First-principles data

## Pd2Pt5Ta (I4/mmm)
r2SCAN results
ε2^inter(0.5 eV): 94
ε2^inter(0.75 eV): 76
ε2^inter(1 eV): 67
ε2^inter(1.25 eV): 53
ε2^inter(1.5 eV): 53
ε2^inter(2 eV): 26

## GaInSi2Sr3 (Imm2)
r2SCAN results
ε2^inter(0.5 eV): 6.2
ε2^inter(0.75 eV): 7.8
ε2^inter(1 eV): 11
ε2^inter(1.25 eV): 9.8
ε2^inter(1.5 eV): 10
ε2^inter(2 eV): 11

## FeTa2W (Fm-3m)
r2SCAN results
ε2^inter(0.5 eV): 59
ε2^inter(0.75 eV): 53
ε2^inter(1 eV): 54
ε2^inter(1.25 eV): 42
ε2^inter(1.5 eV): 36
ε2^inter(2 eV): 44

## Ga5InSr5 (P-6m2)
r2SCAN results
ε2^inter(3 eV): 9.8
ε2^inter(5 eV): 5.1

## CoHf2Zr (P4/mmm)
r2SCAN results
ε2^inter(0.5 eV): 56
ε2^inter(0.75 eV): 55
ε2^inter(1 eV): 38
ε2^inter(1.25 eV): 34
ε2^inter(1.5 eV): 26
ε2^inter(2 eV): 21

## BiPd3Se (Imma)
r2SCAN results
ε2^inter(0.5 eV): 71
ε2^inter(0.75 eV): 55
ε2^inter(1 eV): 36
ε2^inter(1.25 eV): 28
ε2^inter(1.5 eV): 24
ε2^inter(2 eV): 17

## Sc4CTe2Se (P2/m)
r2SCAN results
ε2^inter(3 eV): 8.6
ε2^inter(5 eV): 9.6

## AsNbV (Pnma)
r2SCAN results
ε2^inter(3 eV): 18
ε2^inter(5 eV): 8.8

## RuTa4W3 (Pmmm)
r2SCAN results
ε2^inter(0.5 eV): 67
ε2^inter(0.75 eV): 39
ε2^inter(1 eV): 34
ε2^inter(1.25 eV): 38
ε2^inter(1.5 eV): 32
ε2^inter(2 eV): 24

## Ga3Sr2Zn2 (C2/m)
r2SCAN results
ε2^inter(0.5 eV): 58
ε2^inter(0.75 eV): 36
ε2^inter(1 eV): 24
ε2^inter(1.25 eV): 19
ε2^inter(1.5 eV): 20
ε2^inter(2 eV): 15

## InTi5 (P-62m)
r2SCAN results
ε2^inter(0.5 eV): 42
ε2^inter(0.75 eV): 53
ε2^inter(1 eV): 48
ε2^inter(1.25 eV): 43
ε2^inter(1.5 eV): 34
ε2^inter(2 eV): 21

## FeIrRuW (Pmmm)
r2SCAN results
ε2^inter(3 eV): 33
ε2^inter(5 eV): 10